Computed values

Formula, Symmetry, System, Functional, Remark, Result
Cd4Te3Se, P-43m, Te vacancy, DD-RSH-CAM, further charges may be stable, charge-state transition level (+2/0) referenced to the VBM 1.19 eV; charge-state transition level (+2/0) under the CBM 0.65 eV
GdTi0.5Sc0.5O3, Pnma, random alloy, r2SCAN+U, -, average first-neighbour Ti–O interatomic distance 2.06 Å; average first-neighbour Sc–O interatomic distance 2.09 Å